{"formula": "In2Si2O7", "sg": "C2/m", "case": "Co substituting for Si, 1 in 8", "xc": "DSH", "theoretical max. energy gap near EF [eV]": 5.345, "theoretical E_gap (HOMO-LUMO) [eV]": 5.345, "total spin magnetic moment of the cell [μ_B]": 5, "highest spin moment of any atom [μ_B]": 3.512}
{"formula": "Al2 As1 Sb1", "sg": "No. 26", "xc": "PBEsol", "remark": "doubtful", "static dielectric constant κ": 12.7}